DFT results

[r2SCAN+rVV10] Pu2LaRb3S6 (space group C2/m): effective density of valence states at 300 K = 2.6e+20 per cm³, distance to the next valence band of its spin = 0.00 eV, distance to the valence top of the other spin = 1.70 eV
[r2SCAN+U] UKRb2Br8 (space group P2/m): effective density of valence states at 300 K = 3.6e+20 per cm³, distance to the next valence band of its spin = 0.34 eV, distance to the valence top of the other spin = 0.01 eV
[r2SCAN+rVV10] Tl3Np3ZrS8 (space group R-3m): effective density of valence states at 300 K = 2.8e+19 per cm³, distance to the next valence band of its spin = 0.00 eV, distance to the valence top of the other spin = 1.47 eV
[r2SCAN+U] Ra2MnB6O12 (space group R-3): effective density of valence states at 300 K = 4e+20 per cm³, distance to the next valence band of its spin = 0.03 eV, distance to the valence top of the other spin = 1.67 eV
[r2SCAN+U] ZnWF6 (space group R-3): effective density of valence states at 300 K = 1.5e+21 per cm³, distance to the next valence band of its spin = 0.00 eV, distance to the valence top of the other spin = 2.95 eV
[r2SCAN+U] CsAgNiF5 (space group Imma): effective density of valence states at 300 K = 4.1e+20 per cm³, distance to the next valence band of its spin = 0.00 eV, distance to the valence top of the other spin = 0.11 eV
[r2SCAN meta-GGA] KNpAs2O8 (space group C2/m): effective density of valence states at 300 K = 4.3e+20 per cm³, distance to the next valence band of its spin = 0.46 eV, distance to the valence top of the other spin = 0.78 eV
[r2SCAN+U+rVV10] FeYKCl6 (space group C2): effective density of valence states at 300 K = 5e+20 per cm³, distance to the next valence band of its spin = 1.36 eV, distance to the valence top of the other spin = 0.84 eV
[r2SCAN meta-GGA] IrFr2F6 (space group I4/mmm): effective density of valence states at 300 K = 3e+21 per cm³, distance to the next valence band of its spin = 0.00 eV, distance to the valence top of the other spin = 0.25 eV
[r2SCAN meta-GGA] Na3Cr2NpSe6 (space group C2/m): effective density of valence states at 300 K = 1.2e+20 per cm³, distance to the next valence band of its spin = 0.30 eV, distance to the valence top of the other spin = 1.09 eV
[r2SCAN+U] CrInBaF6 (space group P3m1): effective density of valence states at 300 K = 1.1e+20 per cm³, distance to the next valence band of its spin = 0.96 eV, distance to the valence top of the other spin = 0.10 eV
[r2SCAN+U+rVV10] RbTi2Cl6 (space group C2/m): effective density of valence states at 300 K = 6.9e+20 per cm³, distance to the next valence band of its spin = 0.42 eV, distance to the valence top of the other spin = 2.82 eV
[r2SCAN+U] KFe3Se2O14H6 (space group R-3m): effective density of valence states at 300 K = 5.6e+19 per cm³, distance to the next valence band of its spin = 0.78 eV, distance to the valence top of the other spin = 0.50 eV
[r2SCAN+U] MoSn2NaF8 (space group P-1): effective density of valence states at 300 K = 1.3e+20 per cm³, distance to the next valence band of its spin = 0.22 eV, distance to the valence top of the other spin = 0.78 eV
[r2SCAN+rVV10] PuNpKCl6 (space group P-31c): effective density of valence states at 300 K = 9.5e+20 per cm³, distance to the next valence band of its spin = 0.00 eV
[r2SCAN+U] CaFeV(P2O7)2 (space group P1): effective density of valence states at 300 K = 5.9e+20 per cm³, distance to the next valence band of its spin = 0.21 eV, distance to the valence top of the other spin = 1.73 eV